Calculations on the reaction Ru(C2H5)Cp(CO)* → Ru(C2H5)(CO)* + (Cp)* on Ru(10-11) with rev-vdW-DF2 (remark: the barrier may be far too high, as the path may not begin at the reactant's lowest pose; the path may not begin at the reactant's pose) yield a Ru-C distance in the transition state (breaking bond) of 2.43 Å, a magnitude of the transition state's imaginary frequency (rigid slab) of 88 cm-1, a net Bader charge on the adsorbate in the transition state of -0.94 e and a zero-point correction to the forward barrier of -0.04 eV.

Calculations on the reaction Ru(dmbd)(CO)2* → Ru(CO)2* + dmbd* on Al-terminated RuAl(100) (dmbd: 2,3-dimethylbutadiene) with rev-vdW-DF2 (remark: the saddle is mainly another motion than the bond's breaking) yield a Ru-C distance in the transition state (breaking bond) of 2.60 Å, a magnitude of the transition state's imaginary frequency (rigid slab) of 7 cm-1, a net Bader charge on the adsorbate in the transition state of -3.03 e and a zero-point correction to the forward barrier of -0.05 eV.